Computed values

Formula & Space group & System & Theory & Result \\
\hline
Cd$_3$MgSSe$_3$ & P3m1 & -4.5% equibiaxial strain in (0001) & PBEsol+D3(BJ) & calculated minimum direct band gap 0.716 eV \\
Li3AuCl4 & R3m & - & WC & calculated minimum direct band gap 1.586 eV \\
ordered BeHg0.5Zn0.5Te0.5Se1.5 & Cm & - & HSE06 & calculated minimum direct band gap 1.480 eV \\
CuZnHgBS4 & I-4 & - & HSE06 & calculated minimum direct band gap 1.933 eV; reciprocal of the direction-averaged inverse hole effective mass 0.459 m_0 \\